DFT results

A (100)-oriented slab of Mg4PdAl (thickness ≈ 10 Å, In substituted for the outermost Mg) was studied in MS-B86bl, where its work function Φ equals 3.93 eV.
the MnPt6Ni5(001) surface (P2/m) (thickness t = 6.5 Å) was studied in HISS (remark: doubtful: it includes the strain energy of another functional's geometry), where its E_surf equals 1.45 J/m2.
Within HSE06, Cu2ZrF8 (I422) is found to have a highest spin moment of any atom of 0.839 μ_B.
A freestanding sheet of chromium silicon telluride (CrSiTe3) (R-3) (2L) was studied in LDA (remark: doubtful: the k-points may have missed a band edge, or a crossing of bands), where its electron affinity equals 4.71 eV.
Within optB88-vdW, Y replacing Sn in NiAs-type AuSn (12.5% Y doping) is found to have a near-Fermi-level density of states (DOS, window half-width ≈ 0.4 eV) of 0.395 states/eV per atom.
Within PET-OMAD-S (machine-learned potential), the TiNb7(100) surface (I4/mmm) (thickness t = 9.2 Å) is found to have an E_surf of 2.04 J/m2.
Within HISS, CuS2C2O6F6 (P-1) (remark: doubtful) is found to have an effective mass of electrons of 9.05 m_e.
Within r2SCAN, vanadium replacing Si in zincblende Si0.5Ge0.5 (1/27 substitution) is found to have a unit-cell parameter a of 5.555 Å, an average distance from the impurity site to the 4 nearest atoms of 2.451 Å and a volume change per atom of 0.552 %.